Crystal; Symmetry; Theory; Computed excess of the least direct gap over the band gap by DD-RSH-CAM [eV]
AgGa5Se8; P-42m; DD-RSH-CAM with spin-orbit coupling; 0.16
AgAuSc2O4; P-3m1; DD-RSH-CAM with spin-orbit coupling; 0.69
AgZnGaSe3; I-42d; DD-RSH-CAM with spin-orbit coupling; 0.00
In3AsSe6; Pm; DD-RSH-CAM with spin-orbit coupling; 0.47
Ba4VN4; P-1; DD-RSH-CAM with spin-orbit coupling; 0.09
RuSi2; Cmce; DD-RSH-CAM with spin-orbit coupling; 0.09
Zn2SeS; I-42d; DD-RSH-CAM with spin-orbit coupling; 0.00
yttrium disulfide; C2/m; DD-RSH-CAM with spin-orbit coupling; 0.25
alpha-Al4SiC4; -; DD-RSH-CAM; 0.74
Zn2Al2S5; C2; DD-RSH-CAM with spin-orbit coupling; 0.16
Cs2MgBr4; Pnma; DD-RSH-CAM with spin-orbit coupling; 0.00
AgGaGeSe4; I-4; DD-RSH-CAM with spin-orbit coupling; 0.00
HgCd4Te5; I-4m2; DD-RSH-CAM with spin-orbit coupling; 0.00
Al2Si2O7; C2/c; DD-RSH-CAM; 0.00
wolframite-type ScTaO4; P2/c; DD-RSH-CAM with spin-orbit coupling; 0.00
Sn2(BF4)F3; Pnma; DD-RSH-CAM with spin-orbit coupling; 0.02